compound  system  method  remark  log10 of the zero-point-corrected reverse rate per second (at 125 °C)  log10 of the zero-point-corrected reverse rate per second (at 400 °C)
O dangling bond (backed by one Si) near the interface of SiO2 on Si0.75Ge0.25(001) strained to Si  5.3 Å into the amorphous SiO2 from interface 1, total charge 0, reaction: O-H + H′2 → O-H′ + HH′  RPBE + transition-state theory with a kT/h prefactor  one path at one site in one model; the products have a lower arrangement; the same calculation in HSE06 missed its lab check  -21.9  -7.4
an N dangling bond (backed by two Si) near the interface of Si2N2O on Si(001)  0.9 Å into the amorphous Si2N2O from interface 1, total charge 0, reaction: N-H → bare N + H in a nearby bond  HISS + transition-state theory with a kT/h prefactor  one path at one site in one model; the atom ends bonded to another, not bare; the bonds that change differ from those named; not checked against measurements  -15.2  -3.5
O vacancy near the amorphous HfO2/amorphous SiO2 interface  5.4 Å into the amorphous SiO2 from interface 1, total charge 0, reaction: Si-Si + H2 → Si-H + H-Si  r²SCAN + transition-state theory with a kT/h prefactor  one path at one site in one model; the products have a lower arrangement; not checked against measurements  -7.8  0.9
near-interface N-Si2 dangling bond in the Si3N4/Si(001) system  4.3 Å into the amorphous Si3N4 from interface 2, total charge 0, reaction: N• + H2 → N-H + H  RPBE + transition-state theory with a kT/h prefactor  one path at one site in one model; not checked against measurements  9.8  11.3
O vacancy near the amorphous Al2O3/amorphous InGaZnO4 interface  2.4 Å into the amorphous InGaZnO4 from interface 1, total charge +1, reaction: H in the O vacancy → the vacancy + H on a nearby anion  r²SCAN + transition-state theory with a kT/h prefactor  one path at one site in one model; the products have a lower arrangement; not checked against measurements  3.3  7.5
near-interface V_O, a-Al2O3 on bixbyite In2O3(001)  7.3 Å into the bixbyite In2O3 from interface 1, total charge 0, reaction: the O vacancy + H2 → 2 H on its cations  RPBE + transition-state theory with a kT/h prefactor  one path at one site in one model; an end point may not be fully relaxed; may include a change elsewhere in the stack; not checked against measurements  -0.5  5.2
a Si dangling bond (backed by two N and one O) near the interface of Si4O5N2 on Si(001)  4.1 Å into the amorphous Si4O5N2 from interface 1, total charge 0, reaction: Si-F + H2O → Si-OH + HF  HISS + transition-state theory with a kT/h prefactor  one path at one site in one model; an end point may not be fully relaxed; the products have a lower arrangement; not checked against measurements  2.8  7.1
single oxygen vacancy near the interface between (100)-oriented orthorhombic Hf0.5Zr0.5O2 and the amorphous Al2O3 beneath it  0.7 Å into the amorphous Al2O3 from interface 1, total charge +2, reaction: H in the O vacancy + H on a nearby anion → the vacancy + H2  r²SCAN + transition-state theory with a kT/h prefactor  one path at one site in one model; not checked against measurements  10.7  11.9
regular Zn–O bond near the interface between amorphous In3GaZn2O8 and amorphous Al2O3 on top of it  0.6 Å into the amorphous In3GaZn2O8 from interface 2, total charge 0, reaction: Zn-O + H2 → Zn-H + H-O  HISS + transition-state theory with a kT/h prefactor  one path at one site in one model; may include a change elsewhere in the stack; not checked against measurements  -1.2  4.8
Ga dangling bond back-bonded to three N atoms near the Al2O3/Al0.25Ga0.75N(0001) interface  0.9 Å into the Al0.25Ga0.75N from interface 1, the Ga face, (0001), of Al0.25Ga0.75N against Al2O3, total charge 0, reaction: Ga-H + H2O → Ga-OH + H2  r²SCAN+rVV10 + transition-state theory with a kT/h prefactor  one path at one site in one model; the products have a lower arrangement; not checked against measurements  3.7  7.7
defect-free O site near the all-amorphous interface of HfO2 on InGaZnO4  3.1 Å into the amorphous HfO2 from interface 1, total charge +1, reaction: O-H → H on another O, sought towards the channel's middle  HISS + transition-state theory with a kT/h prefactor  one path at one site in one model; not checked against measurements  6.2  9.2
a regular O atom near the interface of amorphous Al2O3 on amorphous InGa3Zn2O8  3.9 Å into the amorphous InGa3Zn2O8 from interface 2, total charge +1, reaction: O-H → H on another O, sought towards the channel's middle  r²SCAN + transition-state theory with a kT/h prefactor  one path at one site in one model; not checked against measurements  3.7  7.7